Calculated properties

| compound | space group | functional | theoretical band gap [eV] |
|---|---|---|---|
| Al3 Zr2 | Fdd2 | PBEsol | 0.00 |
| C1 Cs1 N1 | R3m | WC | 4.47 |